First-principles data

Within v2-sregTM, the iron lead germanide Fe3PbGe2 (P6/mmm) is found to have a magnetic moment of 0.87 μB/atom. Within r²SCAN, Sn substituting for Nb (12-fold site) in Nb5Te4 (I4/m) (1 in 15) is found to have a density of states within about 0.4 eV of the Fermi level of 0.531 states/eV per atom. Within HSE12s, a neutral H_i center in yttrium rhodium phosphide Y2Rh5P2 (P4/mmm) (supercell of 36 atoms) is found to have a density of states within about 0.4 eV of the Fermi level of 0.321 states/eV per atom. Within HSE06, a (100) slab of Sr-Mg-Zn-Ga compound SrMgZnGa2 (I-4m2) (film 6.5 angstroms in thickness) (remark: doubtful: it includes the strain energy of another functional's geometry) is found to have a surface energy of 0.96 J/m2. P substituting for N (next to 4 Hf, 1 V and 1 W) in HfV2WN2 (P4mm) (12.5% P) was studied in PBEsol, where its density of states within about 0.4 eV of the Fermi level equals 0.575 states/eV per atom. Within BLYP, the titanium platinum silicide Ti2PtSi2 (P4/mbm) (remark: doubtful: it includes the strain energy of another functional's geometry) is found to have a formation energy of -0.68 eV/atom. Within HSE06, a (110) slab of Mn-Co compound MnCo5 (P4/mmm) (film 5.2 angstroms in thickness) is found to have a density of states within about 0.2 eV of the Fermi level of 0.156 states/eV per atom, a spin polarisation near the Fermi level of -3.44 % and a largest spin moment on one atom of 4.152 μB. Within LDA, the Ba-Mg compound BaMg (Pmma) is found to have a density of states within about 0.4 eV of the Fermi level of 0.998 states/eV per atom. The (11-20) surface of CdHgZn3Te5 (R3m) (4.4 Å film) was studied in HSE06, where its electron affinity equals 3.09 eV. Within r²SCAN, a neutral Va_Cu center (next to 4 Al and 8 Pt) in Ru-Pt-Cu-Al compound RuPt4Cu2Al (P4/mmm) (supercell of 32 atoms) is found to have a density of states within about 0.4 eV of the Fermi level of 0.864 states/eV per atom. the scandium zirconium iron germanide ScZrFeGe2 (C2/m) was studied in MS0 (remark: doubtful: it includes the strain energy of another functional's geometry), where its formation energy equals -0.70 eV/atom. A (11-20) slab of Mg-Au-Zn-Al compound MgAu2ZnAl (P3m1) (film 8.9 angstroms in thickness) was studied in r²SCAN, where its work function equals 4.36 eV.